| crystal | symmetry | method | result |
|---|---|---|---|
| H3 Mo2 | #115 | r2SCAN | D_calc 8.08 g/cm3; cohesion energy 3.56 eV per atom; Fermi-level density of states 0.403 per eV per atom |
| Br1 In1 Pb3 S3 | #156 | r2SCAN+rVV10 | D_calc 6.68 g/cm3; decomposition energy (negative if stable) 50 meV/atom; cohesion energy 3.49 eV per atom |